Calculated properties

## Al occupying a Ni site at the coincidence-site-lattice Σ7 (321)[-111] symmetric tilt boundary in CsCl-type NiAl, minimum-energy site, area per antisite 0.92 nm²
r2SCAN results
shortest Al-Ni bond length at the antisite atom: 2.46 angstrom
nearest-neighbour Al-Al distance of the antisite atom: 2.51 angstrom
Voronoi atomic volume of the antisite Al atom: 14.2 Å³